| compound | case | functional | remark | C_Q (e²qQ/h) of ⁷¹Ga [MHz] | EFG tensor asymmetry |
|---|---|---|---|---|---|
| underdense amorphous InGaZnO₄ of density 5.24 g/cm³ | Ga atom (neighbours O at 1.81, 1.84 and 1.87 Å; H at 1.62 Å; nearest metal Zn at 3.13 Å; 1.6 Å from the defect) at an O vacancy holding one H (charge +1; as H on metal; the missing O was bonded to 1 In, 1 Ga and 1 Zn; nearest metals Ga at 1.6 Å, Zn at 2.1 Å, In at 2.5 Å, Zn at 3.0 Å and In at 3.6 Å) | HSE06 on r²SCAN geometries | such values missed their lab check; a learned potential made the glass; the sign means little, as η is near 1 | -13.1 | 0.98 |